Computed values

- cubic HfRu (111) deposited on rhombohedral cadmium chloride (0001): r2SCAN+rVV10 (remark: this method failed a lab check: work of separation) work of separation 1.13 J/m²